First-principles data

When NaInSiF₆ (space group P312) is calculated with DFT-r2SCAN, the me* is 0.92 mₑ.